1. IrO2 (P42/mnm), C migration by the interstitial mechanism, at rest C takes a site of O and pushes that atom out, at the highest saddle for diffusion along [001], C next to 2 O: r2SCAN shortest C-O distance 1.32 Å, distance of C from the nearest ideal Ir site 1.41 Å, length of C's hop 0.84 Å